Formula, Case, Theory, Remark, Strain energy relative to the stress-free cell [meV per formula unit], Mean in-plane stress (positive if tensile) [GPa]
anatase TiO2, "(100) film at -1% biaxial strain, space group Imma", r²SCAN+rVV10, not checked against measurements, 6.7, -3.4